Calculated properties

Task: estimate the PBEsol result for PdEuKO3(100) surface in C2/m, monoclinic (12.6-Å-thick slab).
Answer: vacuum work function 3.00 eV

Task: estimate the PBEsol result for Pd3La3Ge(010) surface in Imm2, orthorhombic (4.3-Å-thick slab).
Answer: vacuum work function 3.18 eV

Task: estimate the PBEsol result for Bi2Zn2Ba(10-11) surface in P-3m1, trigonal (10.8-Å-thick slab).
Answer: vacuum work function 3.70 eV

Q: What does r2SCAN+SOC give for Bi3La(100) surface in I4/mmm, tetragonal (11.8-Å-thick slab)?
A: The vacuum work function is 3.62 eV.

Q: What does HSE06 give for the (100) surface of Nb2S in C2/m (20.4 Å film)?
A: The vacuum work function is 3.93 eV.

Q: What does PBEsol give for GeSiC(100) surface in I-4m2, tetragonal (6.6-Å-thick slab)?
A: The vacuum work function is 4.56 eV.

Q: What does LDA give for Zn5AgPt4(101) surface in P4/mmm, tetragonal (8.4-Å-thick slab)?
A: The vacuum work function is 4.42 eV.

Task: estimate the AM05 result for Al4PtRu(11-20) surface in R-3m, rhombohedral (4.1-Å-thick slab).
Answer: vacuum work function 4.13 eV